{"compound": "Mg₈SiGe₃", "space_group": "Pm3̄m, No. 221", "system": "point defect v_Mg[0], supercell size: 24 atoms, reference: pure elements", "method": "LDA", "remark": "doubtful", "formation energy E_f [eV]": 1.85}
{"compound": "MgRu₆As₄", "space_group": "P6̄m2, No. 187", "system": "point defect Mg_Ru[0] (4-fold site), supercell size: 33 atoms, reference: pure elements", "method": "r²SCAN", "formation energy E_f [eV]": -0.03}
{"compound": "Y₄BiTe₃", "space_group": "I4/mmm, No. 139", "system": "point defect Bi_Te[0] (site 1 of 2), supercell size: 40 atoms, reference: pure elements", "method": "GGA-PBEsol", "formation energy E_f [eV]": 0.73}
{"compound": "MgB₂GeO₆", "space_group": "R3̄, No. 148", "system": "point defect v_O[0], supercell size: 40 atoms, reference: pure elements", "method": "HSE", "formation energy E_f [eV]": 5.80}
{"compound": "MgCd2ZnSe4", "space_group": "P-42m", "system": "neutral Zn vacancy, 32-atom cell, from the pure elements", "method": "r²SCAN", "formation energy E_f [eV]": 4.14}
{"compound": "TiNbGaC", "space_group": "P6̄m2, No. 187", "system": "point defect Cᵢ[0], supercell size: 32 atoms, reference: pure elements", "method": "r2SCAN+SOC", "remark": "doubtful: it includes the strain energy of another functional's geometry", "formation energy E_f [eV]": 2.49}
{"compound": "TiNbCAs", "space_group": "P3̄m1, No. 164", "system": "point defect Nb_As[0], supercell size: 32 atoms, reference: pure elements", "method": "rev-vdW-DF2", "remark": "doubtful: it includes the strain energy of another functional's geometry", "formation energy E_f [eV]": 3.91}
{"compound": "BaPd2GeAs", "space_group": "I4/mmm", "system": "neutral Ge-on-As antisite, 30-atom cell, from the pure elements", "method": "SevenNet-0 (machine-learned potential)", "formation energy E_f [eV]": 0.33}
{"compound": "La₅Ru₂Zn", "space_group": "Fmmm, No. 69", "system": "point defect v_Ru[0], supercell size: 32 atoms, reference: pure elements", "method": "MACE-MPA-0 (machine-learned potential)", "formation energy E_f [eV]": 1.10}
{"compound": "Nb₃VN₄", "space_group": "P3m1, No. 156", "system": "point defect Va_Nb[0] (site 3 of 3), supercell size: 32 atoms, reference: pure elements", "method": "HSE", "remark": "doubtful: it includes the strain energy of another functional's geometry", "formation energy E_f [eV]": 3.40}
{"compound": "Si₇C₃Ge₄", "space_group": "Cm, No. 8", "system": "point defect Ge_Si[0] (site 3 of 7), supercell size: 42 atoms, reference: pure elements", "method": "HSE", "remark": "doubtful: it includes the strain energy of another functional's geometry", "formation energy E_f [eV]": 0.36}
{"compound": "Sr₂Au₄Zn₃Ga", "space_group": "P4̄m2, No. 115", "system": "point defect Ga_Au[0] (site 2 of 3), supercell size: 30 atoms, reference: pure elements", "method": "HSE", "remark": "doubtful: it includes the strain energy of another functional's geometry", "formation energy E_f [eV]": 0.40}
{"compound": "MgIn₁₂Sn₃", "space_group": "P4/mmm, No. 123", "system": "point defect Sn_In[0] (site 4 of 5), supercell size: 32 atoms, reference: pure elements", "method": "LDA", "remark": "doubtful: it includes the strain energy of another functional's geometry", "formation energy E_f [eV]": 0.10}
{"compound": "Sc₄TiAl₃", "space_group": "P4/mmm, No. 123", "system": "point defect Ti_Al[0] (site 1 of 3), supercell size: 32 atoms, reference: pure elements", "method": "PET-OMat-S (machine-learned potential)", "formation energy E_f [eV]": 1.32}
{"compound": "SiGe", "space_group": "P1, No. 1", "system": "point defect v_Si[0] (site 1 of 7), 28-atom host supercell, Ge-rich regime", "method": "HSE", "remark": "doubtful: it includes the strain energy of another functional's geometry", "formation energy E_f [eV]": 3.41}
{"compound": "Sn₃Si₅", "space_group": "P4̄m2, No. 115", "system": "point defect Si_Sn[0] (site 1 of 2), 32-atom host supercell, Sn-rich regime", "method": "LDA", "remark": "doubtful: it includes the strain energy of another functional's geometry", "formation energy E_f [eV]": -0.26}
{"compound": "MgRh₂Si", "space_group": "Cmcm, No. 63", "system": "point defect v_Mg[0], supercell size: 24 atoms, reference: pure elements", "method": "PET-OMAD-S (machine-learned potential)", "formation energy E_f [eV]": 2.60}
{"compound": "HfZr₄Se₇Te₃", "space_group": "P3m1, No. 156", "system": "point defect v_Zr[0] (site 4 of 4), supercell size: 45 atoms, reference: pure elements", "method": "MS1", "remark": "doubtful: it includes the strain energy of another functional's geometry", "formation energy E_f [eV]": 7.67}
{"compound": "In₃GaAl₂Sb₆", "space_group": "P2, No. 3", "system": "point defect v_In[0] (site 2 of 2), supercell size: 24 atoms, reference: pure elements", "method": "TM", "remark": "doubtful: it includes the strain energy of another functional's geometry", "formation energy E_f [eV]": 2.30}
{"compound": "Li₂HfTeO₆", "space_group": "R3, No. 146", "system": "point defect v_Hf[0], supercell size: 70 atoms, reference: pure elements", "method": "SCAN+rVV10", "remark": "doubtful: it includes the strain energy of another functional's geometry", "formation energy E_f [eV]": 17.96}
{"compound": "Ta2W3C5", "space_group": "Amm2", "system": "neutral C vacancy (site 3 of 3), 30-atom cell, from the pure elements", "method": "LDA", "remark": "doubtful: it includes the strain energy of another functional's geometry", "formation energy E_f [eV]": 1.66}
{"compound": "Ca₂HfPt₄Ga₃", "space_group": "P4̄m2, No. 115", "system": "point defect v_Pt[0] (site 1 of 3), supercell size: 30 atoms, reference: pure elements", "method": "r²SCAN", "formation energy E_f [eV]": 2.08}
{"compound": "Ta₃Mo", "space_group": "I4/mmm, No. 139", "system": "point defect Ta_Mo[0], 32-atom host supercell, Mo-rich regime", "method": "HSE", "remark": "doubtful: it includes the strain energy of another functional's geometry", "formation energy E_f [eV]": 0.36}
{"compound": "Mg₂ScZn", "space_group": "F4̄3m, No. 216", "system": "point defect v_Zn[0], supercell size: 32 atoms, reference: pure elements", "method": "HSE", "remark": "doubtful: it includes the strain energy of another functional's geometry", "formation energy E_f [eV]": 1.89}
{"compound": "SnSi₄", "space_group": "Imma, No. 74", "system": "point defect Siᵢ[0], 50-atom host supercell, Si-rich regime", "method": "GGA-PBEsol", "remark": "doubtful: it relaxed to a cell whose proportions differ from the given one's by over 8%", "formation energy E_f [eV]": 2.61}
{"compound": "KMg₄Sb₃", "space_group": "P4/mmm, No. 123", "system": "point defect v_K[0], supercell size: 32 atoms, reference: pure elements", "method": "optB86b-vdW", "remark": "doubtful: it includes the strain energy of another functional's geometry", "formation energy E_f [eV]": 2.59}
{"compound": "ZnIn₅Te₈", "space_group": "C2, No. 5", "system": "point defect Fᵢ[0], supercell size: 28 atoms, reference: pure elements", "method": "GGA-PBEsol", "formation energy E_f [eV]": -3.63}
{"compound": "Hf₃Rh₂In₃", "space_group": "P31m, No. 157", "system": "point defect Rh_Hf[0], supercell size: 48 atoms, reference: pure elements", "method": "GGA-PBEsol", "formation energy E_f [eV]": 1.35}
{"compound": "YLuGe₂O₇", "space_group": "C2, No. 5", "system": "point defect v_Ge[0], supercell size: 33 atoms, reference: pure elements", "method": "HSE", "remark": "doubtful: it includes the strain energy of another functional's geometry", "formation energy E_f [eV]": 12.75}
{"compound": "Hf₅Ga₂C₃", "space_group": "P1̄, No. 2", "system": "point defect v_Hf[0] (site 3 of 3), supercell size: 30 atoms, reference: pure elements", "method": "SOGGA", "remark": "doubtful: it includes the strain energy of another functional's geometry", "formation energy E_f [eV]": 6.03}
{"compound": "Ca₂BiAs", "space_group": "P4/mmm, No. 123", "system": "point defect Bi_As[0], supercell size: 32 atoms, reference: pure elements", "method": "GGA-PBEsol", "remark": "doubtful", "formation energy E_f [eV]": 0.69}
{"compound": "Sr₃NbAl₂O₉", "space_group": "P3̄m1, No. 164", "system": "point defect v_Sr[0] (site 2 of 2), supercell size: 45 atoms, reference: pure elements", "method": "HSE", "remark": "doubtful: it includes the strain energy of another functional's geometry", "formation energy E_f [eV]": 10.46}